According to r²SCAN on r²SCAN+rVV10 geometries, an unsupported 5-cation-layer (111) slab cleaved from ferroelectric o-ZrO2 (Pca21) (bulk P ∥ c, 1×2 cell, 3 × [OH⁻(ads) on the +P face, H⁺(ads) on the −P face] per 92 Å² cell) (remark: not checked against measurements; includes the effect of the field from its faces' net charge) has a slab energy in excess of the bulk crystal and free H2O at 0 K, divided by the total area of both surfaces of 0.866 J/m², an energy with respect to the bulk monoclinic (P21/c) phase and isolated H2O at 0 K of 297.2 meV per cation and an E(products) − E(reactants) per pair of charges put on the faces when the bare slab takes up H2O of -1.839 eV.
At the r²SCAN+rVV10 level, an unsupported 8-cation-layer (111) slab cleaved from ferroelectric o-Hf0.5Zr0.5O2 (Pca21) (polar axis: c, ordering: alternate Hf and Zr planes, adsorbate loading per face: 4 H2O per 45 Å²) (remark: not checked against measurements; includes the effect of the field from its faces' net charge) shows a slab energy in excess of the bulk crystal and free H2O at 0 K, divided by the total area of both surfaces of -0.082 J/m² and an energy with respect to the bulk monoclinic (P21/c) phase and isolated H2O at 0 K of 24.1 meV per cation.
At the r²SCAN+rVV10 level, an unsupported 8-cation-layer (101) slab cleaved from ferroelectric o-HfO2 (Pca21) (polar axis along c, under -1.5% biaxial strain, clean surfaces labeled by the as-cut polarization) (remark: not checked against measurements; the film left that phase as it relaxed, and what it became depends on the search) shows a (E_slab − N·E_bulk)/(2A), with E_bulk at the same strain as the slab of 2.316 J/m², an energy above the unstrained bulk P21/c phase of 703.1 meV per cation and a vacuum level difference between the polar faces (positive minus negative) of 0.00 eV.